DFT results

crystal  symmetry  functional  result
Na3B3O4(OH)4  Cc  r²SCAN  elastic constant (C11) 97.4 GPa; elastic constant (C12) 35.0 GPa; elastic constant (C13) 30.1 GPa; elastic constant (C22) 94.0 GPa; elastic constant (C23) 42.1 GPa; elastic constant (C33) 51.3 GPa
MgCdSn2As4  I-4  r2SCAN+rVV10 and r2SCAN  elastic constant (C11) 78.1 GPa; elastic constant (C12) 45.7 GPa; elastic constant (C13) 46.4 GPa; elastic constant (C33) 75.6 GPa; elastic constant (C44) 34.6 GPa; elastic constant (C66) 32.8 GPa
Cu2ZnSiTeS3  Cm  r²SCAN  elastic constant (C11) 139 GPa; elastic constant (C12) 36.5 GPa; elastic constant (C13) 61.7 GPa; elastic constant (C22) 121 GPa; elastic constant (C23) 63.6 GPa; elastic constant (C33) 106 GPa
La5V2O12  C2  PBEsol+U  elastic constant (C44) 40.4 GPa; elastic constant (C55) 58.8 GPa; elastic constant (C66) 56.9 GPa; elastic constant (C15) 12.6 GPa; elastic constant (C25) 5.3 GPa; elastic constant (C35) 6.1 GPa
Ni2GaSbO6  R3  r2SCAN+U and HSE06  elastic constant (C11) 346 GPa; elastic constant (C12) 152 GPa; elastic constant (C13) 132 GPa; elastic constant (C33) 308 GPa; elastic constant (C44) 94.2 GPa; elastic constant (C14) 8.1 GPa
SrAl4O7  Pmn21  r²SCAN  elastic constant (C11) 115 GPa; elastic constant (C12) 19.3 GPa; elastic constant (C13) 11.7 GPa; elastic constant (C22) 96.9 GPa; elastic constant (C23) 8.3 GPa; elastic constant (C33) 104 GPa
MnP4O12  P21  r2SCAN+U and HSE06  elastic constant (C44) 22.1 GPa; elastic constant (C55) 27.6 GPa; elastic constant (C66) 35.8 GPa; elastic constant (C15) 15.0 GPa; elastic constant (C25) -2.7 GPa; elastic constant (C35) 11.3 GPa
BaCuAsS4  I-4  r2SCAN+rVV10 and r2SCAN  elastic constant (C11) 60.1 GPa; elastic constant (C12) 19.9 GPa; elastic constant (C13) 27.7 GPa; elastic constant (C33) 34.9 GPa; elastic constant (C44) 12.9 GPa; elastic constant (C66) 17.1 GPa